{"compound": "m-hafnium oxide", "system": "zirconium dopant on a hafnium site (ZrHf), net spin 0 μB at charge 0 and 1 μB at charge -1", "method": "HSE06", "remark": "such energies were too low in their lab check", "vertical photoionization energy (electron release from charge -1) [eV]": 1.02}
{"compound": "hexagonal La2O3", "space_group": "P-3m1", "system": "Y on La's site, net spin 1 μB at charge +1 and 0 μB at charge 0", "method": "HSE06", "remark": "the host also self-traps holes; such energies were too low in their lab check", "vertical photoionization energy (hole release from charge +1) [eV]": 1.98}
{"compound": "IGZO", "space_group": "P2/m", "system": "gallium vacancy (VGa), with its cations ordered, net spin 1 μB at charge 0 and 0 μB at charge -1", "method": "HISS", "remark": "one charge is never the lowest (negative U); the same atoms are lower as another defect; such values missed their lab check", "vertical photoionization energy (electron release from charge -1) [eV]": 3.19, "vertical emission energy if radiative (hole capture at charge -1) [eV]": 0.85}
{"compound": "wurtzite gallium nitride", "space_group": "P6_3mc", "system": "antimony dopant on a gallium site (SbGa), net spin 0 μB at charge +2 and 1 μB at charge +1", "method": "r2SCAN", "remark": "such energies were too low in their lab check", "vertical photoionization energy (electron release from charge +1) [eV]": 1.15, "vertical emission energy if radiative (hole capture at charge +1) [eV]": 1.22}
{"compound": "cubic diamond (carbon)", "system": "arsenic at a substitutional site (AsC), net spin 0 μB at charge +1 and 1 μB at charge 0", "method": "r2SCAN", "remark": "depends on the cell's size; such energies were too low in their lab check", "vertical photoionization energy (electron release from charge 0) [eV]": 0.10, "vertical emission energy if radiative (hole capture at charge 0) [eV]": 4.26}
{"compound": "m-zirconia", "system": "silicon dopant on a zirconium site (SiZr), net spin 1 μB at charge +1 and 0 μB at charge 0, in a metastable form at charge 0", "method": "HSE06", "remark": "it has rearranged away from the named sites; the host also self-traps holes; such energies were too low in their lab check", "vertical photoionization energy (hole release from charge +1) [eV]": 2.58}
{"compound": "bixbyite indium oxide", "space_group": "Ia-3", "system": "lithium dopant on an indium site (LiIn), on the In site with 6 O neighbours at a mean 2.19 Å, net spin 1 μB at charge -1 and 0 μB at charge -2", "method": "r2SCAN", "remark": "one charge is never the lowest (negative U); the host also self-traps holes; such energies were too low in their lab check", "vertical photoionization energy (hole release from charge -1) [eV]": 1.62}
{"compound": "alpha-quartz SiO2", "space_group": "P3221", "system": "B on Si's site next to interstitial H, net spin 1 μB at charge -1 and 0 μB at charge -2", "method": "HISS", "remark": "one charge is never the lowest (negative U); it has rearranged away from the named sites; the pair isn't bound at some charges; such values missed their lab check", "vertical photoionization energy (electron release from charge -2) [eV]": 5.55, "vertical emission energy if radiative (hole capture at charge -2) [eV]": 3.42}
{"compound": "diamond-cubic germanium", "system": "ruthenium at a substitutional site (RuGe), net spin 0 μB at charge 0 and 1 μB at charge -1", "method": "HSE06", "remark": "such energies were too low in their lab check", "vertical photoionization energy (electron release from charge -1) [eV]": 0.15, "vertical emission energy if radiative (hole capture at charge -1) [eV]": 0.64}
{"compound": "wurtzite ZnO", "space_group": "P63mc", "system": "Pd on Zn's site, net spin 2 μB at charge 0 and 1 μB at charge -1", "method": "DD-r2SCAN", "remark": "such values missed their lab check", "vertical photoionization energy (electron release from charge -1) [eV]": 1.56, "vertical emission energy if radiative (hole capture at charge -1) [eV]": 1.79}
{"compound": "diamond cubic Si", "space_group": "Fd-3m", "system": "interstitial Au, net spin 0 μB at charge +1 and 1 μB at charge 0", "method": "HISS", "remark": "one charge is never the lowest (negative U); such values missed their lab check", "vertical photoionization energy (electron release from charge 0) [eV]": 0.33, "vertical emission energy if radiative (hole capture at charge 0) [eV]": 1.09}
{"compound": "sapphire (alumina)", "system": "osmium dopant on an aluminum site (OsAl), net spin 1 μB at charge -2 and 0 μB at charge -3", "method": "HSE06", "remark": "one charge is never the lowest (negative U); such energies were too low in their lab check", "vertical photoionization energy (electron release from charge -3) [eV]": 3.79, "vertical emission energy if radiative (hole capture at charge -3) [eV]": 4.33}